First-principles data

[SOGGA11-X] CS2 (space group #205), under biaxial strain of +0.8% in the (001) plane: calculated electronic band gap = 6.1 eV
[HSE06] Al7N3P3As (space group #44), using the Ga7N3P3As cell parameters: calculated electronic band gap = 0.7 eV